K2Si4S9 (P1, No. 1) (compare: mixture) was studied in PBE, where its DFT-PBE energy gap E_g equals 2.60 eV. Within PBE, Cs2RbCaF5 (Pmm2, No. 25) (compare: mixture) is found to have a DFT-PBE energy gap E_g of 5.37 eV. YPtIn2 (Cmcm) (compare: elements) was studied in PBE, where its DFT-PBE energy gap E_g equals 0.00 eV. Ba3SrCuO5 (Cmcm) (compare: mixture) was studied in PBE, where its DFT-PBE energy gap E_g equals 0.00 eV.